Computed values

* Ba$_4$In$_{10}$Sn$_{13}$ [No. 217]: r2SCAN net spin moment 0.00 Bohr magnetons per atom